Calculated properties

At the rev-vdW-DF2 level, the ligand detachment step from IrO(chd)* to chd* + IrO* at the Ir(111) surface (chd: 1,3-cyclohexadiene) shows a Ir-C distance in the transition state (breaking bond) of 3.27 Å, a magnitude of the transition state's imaginary frequency (rigid slab) of 73 cm-1, a net Bader charge on the adsorbate in the transition state of -0.52 e and a zero-point correction to the forward barrier of -0.04 eV.

According to PBEsol on r²SCAN+rVV10 geometries, a free-standing Hf0.5Zr0.5O2 slab (parent phase: polar orthorhombic Pca21, orientation: (011), cation layers: 8) (polar axis c, Hf and Zr in alternate planes, with 2 × (O replaced by 2 F) on each face per 37 Å² cell) (remark: not checked against measurements; includes the effect of the field from its faces' net charge) has an excess energy per surface area (mean of both faces, relative to the crystal and free HF and H2O at 0 K) of -0.237 J/m² and an energy relative to the bulk monoclinic (P21/c) phase and free HF and H2O at 0 K of -14.1 meV per cation.

According to DD-RSH-CAM, a substitutional Mo impurity at the Ti site in tetragonal barium titanate (remark: the perfect host is probably unstable at 0 K; a further charge may be stable) has a highest stable charge of 2 e and a lowest stable charge of -3 e.

At the r²SCAN with spin–orbit coupling + Boltzmann transport with a constant relaxation time level, PtPb4 [P4/nbm, No. 125] (r2SCAN structure) (remark: the same calculation in r2SCAN missed its lab check on Hall coefficients for a constant mean free path; the mean Hall coefficient's sign depends on the scattering that is assumed) shows an ordinary weak-field Hall coefficient at 295 K (negative if electron-like) (field along a) of 1.49 ×10⁻¹⁰ m³/C, an ordinary weak-field Hall coefficient at 295 K (negative if electron-like) (field along c) of -3.35 ×10⁻¹⁰ m³/C and an ordinary weak-field Hall coefficient at 295 K (negative if electron-like) (averaged over directions) of -0.121 ×10⁻¹⁰ m³/C.

At the ωB97M-V without VV10//ωB97X-D3(BJ) level, gaseous Ru(C6H6)(C4H6) (name: (benzene)(butadiene)ruthenium) (remark: not checked against measurements) shows a mean static electronic polarizability of 21.0 Å³.

At the PBEsol on HSE06 geometries level, the H interstitial adjacent to a substitutional N impurity at the O site in hafnon (hafnium silicate) (charge -1, spin 1/2, about C1 symmetry, nucleus: O with 1 Si at 1.60 Å and 2 Hf at 2.18 to 2.22 Å, 2.18 Å from the atom with the most spin) (remark: this charge is never the stable one; not a gapped ground state in this method) shows an isotropic ¹⁷O hyperfine coupling a of 5.20 MHz, an axial ¹⁷O hyperfine coupling b (A∥ = a + 2b) of -0.85 MHz and a net spin on the atom (in its Voronoi cell) of 0.026 electrons.

At the r2SCAN level, an O atom (bonded to 2 In, 1 Ga and 1 Zn at 1.86 to 2.22 Å) in amorphous InGaZnO4 of low density (5.53 g/cm³) (defect-free, quenched sample 3) (remark: such values missed their lab check; a learned potential made the glass) shows a quadrupole coupling C_Q of ¹⁷O of -3.35 MHz and a field-gradient asymmetry η of 0.89.

According to r²SCAN+rVV10, initially bare Si(100), with buckled dimers (p(2×2)), after adsorbing 3.4 H per nm² (1.18 nm² cell) (remark: from a provisional projection) has a mean H-Si ICOHP (added H bonded to 1 Si) of -6.10 eV and a mean H-Si bond order ICOBI (added H bonded to 1 Si) of 0.94.

At the ωB97M(2)//PBE0-D3(BJ) level, the gas-phase reaction TiCl4(NH3) → TiCl4 + NH3 (remark: not checked against measurements) shows a bond dissociation enthalpy at 298 K of 64.6 kJ/mol.

At the PBEsol level, polar orthorhombic (Pca21) HfO2 with La on 6.25% of the cation sites and compensating vacancies on 1.56% of the O sites ((001) film at -2% biaxial strain, one quasi-random Hf30La2O63 cell, single domain, axis 1 the long one and 3 along the polarization as counted from fluorite) (remark: not checked against measurements) shows a piezoelectric constant d33,f of a clamped film (along its normal) of -2.31 pm/V.

At the TASK level, vacant N site near the boundary between SiO2 and GaN(1-100) (1.8 Å into the GaN from interface 2, at a site bonded to 4 Ga) (remark: one site in one model; one charge is only metastable; the defect moves or rebonds away from this site; the same calculation in HSE06 missed its lab check) shows a transition level above valence band of GaN (+1/0) of 3.87 eV and a transition level above valence band of GaN (+1/-1) of 3.28 eV.

According to PBEsol ΔSCF on r²SCAN+rVV10 geometries, a C atom (bonded to H, 2 C and Hf; one of 10 alike) of intact adsorbed HfCp2Cl2 on a-Al2O3 (7.2 OH/nm²) (coverage 0.90 per nm²) (remark: its lab check passed, but had no case like this; one small patch, and a learned potential made the glass; the surface is metastable, as it has a lower form) has a core-level C 1s binding energy (from the vacuum level of the adsorbate-free surface, calibrated to one measured line) of 289.73 eV.

At the r²SCAN+rVV10//rev-vdW-DF2 level, acetylacetone (Hacac) adsorbed on the Mo(321) surface (Hacac: acetylacetone (enol)) (remark: the same calculation in rev-vdW-DF2 missed its lab check) shows an adsorption energy (negative if bound) of -3.33 eV and a formation energy (against CH4(g), H2O(g) and H2(g)) of 2.70 eV.

At the ωB97M-V//ωB97X-D3(BJ) level, gaseous Zr(NEt2)4 (name: tetrakis(diethylamido)zirconium) (remark: not checked against measurements; more diffuse functions might bind the anion more; the ion is at best metastable) shows an adiabatic electron affinity of -0.28 eV and an anion vertical detachment energy of 0.05 eV.

At the HSE06 level, the H interstitial in quartz-type germanium dioxide (in its lowest form at each charge) (remark: not checked against measurements) shows a lowest principal value of the elastic dipole (positive if it expands the crystal) (charge +1, Fermi level at the valence band top) of -2.0 eV, a middle principal value of the elastic dipole (positive if it expands the crystal) (charge +1, Fermi level at the valence band top) of 0.2 eV and a highest principal value of the elastic dipole (positive if it expands the crystal) (charge +1, Fermi level at the valence band top) of 1.7 eV.

At the HSE06//r²SCAN+rVV10 level, the reaction 1/2 H2(g) → H(surface) on initially bare AlN(10-10), after adsorbing 6.5 H per nm² (0.93 nm² cell) (remark: not checked against measurements) shows a mean reaction energy (from zero up to this coverage) of -0.88 eV and a mean reaction energy (from 4.3 per nm² up to this coverage) of -0.75 eV.